- In3SbP3As in No. 38: GGA-PBEsol heat of formation 0.0 eV per atom
- zirconium niobium tungsten nitride (ZrNbW2N4) in No. 25: PET-OMat-S (machine-learned potential) heat of formation -0.8 eV per atom
- zirconium niobium carbide (ZrNb3C4) in No. 221: r²SCAN heat of formation -0.8 eV per atom
- Fe9ZnCd2 intermetallic in No. 65: HSE (remark: doubtful: it includes the strain energy of another functional's geometry) heat of formation 0.4 eV per atom
- TiNb2Al intermetallic in No. 131: r²SCAN heat of formation -0.2 eV per atom
- nickel vanadium oxide (NiV2O6) in No. 12: vdW-DF (remark: doubtful: it includes the strain energy of another functional's geometry) heat of formation -2.2 eV per atom
- hafnium niobium vanadium nitride (Hf2NbVN2) in No. 6: rMS-RPBEl (remark: doubtful: it includes the strain energy of another functional's geometry) heat of formation -1.0 eV per atom
- SrNiAuGa in R3m: HSE heat of formation -0.4 eV per atom
- potassium aluminum sulfide (KAlS2) in No. 5: WC heat of formation -1.3 eV per atom
- Cu2HgPbTe4 in I-42m: r²SCAN heat of formation -0.2 eV per atom
- scandium vanadium boride (ScVB4) in No. 191: RPA@r2SCAN heat of formation -0.8 eV per atom
- LaMg2Zn2 intermetallic in No. 12: MACE-MPA-0 (machine-learned potential) (remark: doubtful: it relaxed to a cell whose proportions differ from the given one's by over 8%) heat of formation -0.2 eV per atom
- potassium strontium niobium oxide (KSr2Nb3O10) in No. 123: r²SCAN heat of formation -3.1 eV per atom
- MgSrAu2Zn2 in P-3m1: revTPSS heat of formation -0.5 eV per atom
- zirconium titanium oxide (ZrTi2O) in No. 74: r²SCAN (remark: doubtful: the cells may differ in a second way, such as a distortion that only some of them made, so their differences needn't come from the stated change) heat of formation -1.6 eV per atom
- copper gold iodide (Cu3AuI4) in No. 215: r²SCAN heat of formation -0.2 eV per atom